{"formula": "ScSbSe2Te", "sg": "P1, No. 1", "case": "neutral missing Sc atom (next to 3 Se and 3 Te), 30-atom simulation cell, with respect to the elemental phases", "xc": "r2SCAN meta-GGA", "remark": "doubtful: it includes the strain energy of another functional's geometry", "formation energy [eV]": 4.71}